DFT results

With r2SCAN+rVV10, we obtain for amorphous germanium-selenium (45 at.% Ge and 55 at.% Se) (remark: a learned potential made the glass) a mean Z*_Ge of 2.22 e and a mean Z*_Se of -1.81 e.
With r2SCAN+rVV10, we obtain for amorphous Si13.2Hf12.5La9.1O65.2 (remark: a learned potential made the glass) a mean Z*_Hf of 4.71 e, a mean Z*_La of 4.13 e, a mean Z*_O of -2.16 e and a mean Z*_Si of 3.35 e.
Calculations on amorphous Hf22.6Zr8.4Al2.7O66.2 with r2SCAN+rVV10 (remark: a learned potential made the glass) yield a mean Z*_Al of 3.02 e, a mean Z*_Hf of 5.00 e, a mean Z*_O of -2.48 e and a mean Z*_Zr of 5.05 e.
Calculations on amorphous (B0.65Al0.35)2O3 with r2SCAN+rVV10 (remark: a learned potential made the glass) yield a mean Z*_Al of 2.76 e, a mean Z*_B of 2.20 e and a mean Z*_O of -1.59 e.
With r2SCAN+rVV10, we obtain for amorphous Zr58La25Hf17 oxide (remark: a learned potential made the glass) a mean Z*_Hf of 4.88 e, a mean Z*_La of 4.27 e, a mean Z*_O of -2.58 e and a mean Z*_Zr of 5.05 e.
With r2SCAN+rVV10, we obtain for amorphous Ta59Al18Zr18Ba5 oxide (remark: a learned potential made the glass) a mean Z*_Al of 3.20 e, a mean Z*_Ba of 2.91 e, a mean Z*_O of -2.37 e, a mean Z*_Ta of 5.75 e and a mean Z*_Zr of 5.39 e.
Calculations on amorphous (Hf0.74Ti0.26)O2 with r2SCAN+rVV10 (remark: a learned potential made the glass) yield a mean Z*_Hf of 5.14 e, a mean Z*_O of -2.54 e and a mean Z*_Ti of 4.85 e.
Calculations on amorphous Ta12.1Hf11.8Sc8.9O67.2 with r2SCAN+rVV10 (remark: a learned potential made the glass) yield a mean Z*_Hf of 5.04 e, a mean Z*_O of -2.44 e, a mean Z*_Sc of 3.96 e and a mean Z*_Ta of 5.73 e.